Calculated properties

* O vacancy plus H close to the interface between orthorhombic-phase Hf0.5Zr0.5O2(100) and amorphous SiO2, 3.0 Å from interface 1, on the orthorhombic Hf0.5Zr0.5O2 side: r²SCAN (remark: one site in one model; a nearby site is lower; a lower state of another sort isn't counted; not checked against measurements) binding energy (positive if bound) relative to a free H atom (Fermi level at mid-gap of orthorhombic Hf0.5Zr0.5O2) 2.62 eV
* C substituting for O, with H added, near the a-HfO2/a-InGa3Zn2O8 interface, 6.8 Å from interface 2 on the amorphous InGa3Zn2O8 side: r²SCAN (remark: one site in one model; includes a wider rearrangement of the stack; not checked against measurements) H binding energy at fixed charge state q = +2 (free-atom reference, positive = bound) 2.07 eV, H binding energy at fixed charge state q = +1 (free-atom reference, positive = bound) 4.04 eV, H binding energy at fixed charge state q = 0 (free-atom reference, positive = bound) 3.20 eV, H binding energy at fixed charge state q = -1 (free-atom reference, positive = bound) 4.17 eV
* a Si vacancy with added H near the interface of HfO2 on Si(001), 3.1 Å into the Si from interface 1, the upper (001) face of Si against HfO2: HISS (remark: one site in one model; includes a wider rearrangement of the stack; its rebonding leaves an atom further out short of a bond; the passivant doesn't stay bonded at the defect; the defect moves or rebonds away from this site; its depth differs with its charge; not checked against measurements) H binding energy at fixed charge state q = +2 (free-atom reference, positive = bound) 2.88 eV
* V_As–H complex near the pseudomorphic In0.5Ga0.5As/InP(001) interface, 0.8 Å deep in In0.5Ga0.5As, measured from interface 1: HSE (remark: one site in one model; its depth differs with its charge; not checked against measurements) H binding energy at fixed charge state q = +2 (free-atom reference, positive = bound) 2.94 eV, energy gain upon attaching an isolated hydrogen atom with the electron chemical potential at the VBM of In0.5Ga0.5As 2.44 eV